crystal  symmetry  method  remark  energy of mixing from La5GaSe4 and Y5GaSe4 in the I4/m structure [meV/atom]
GaY3La2Se4  Cm  N12  doubtful: it includes the strain energy of another functional's geometry  20.14